Computed values

- TaNbC (P3m1), neutral C vacancy: r2SCAN with the RPA's correction formation energy of a neutral C vacancy including the random phase approximation correction 3.43 eV
- Mo3CrC4 (P-6m2), neutral C vacancy: r2SCAN with the RPA's correction formation energy of a neutral C vacancy including the random phase approximation correction 1.50 eV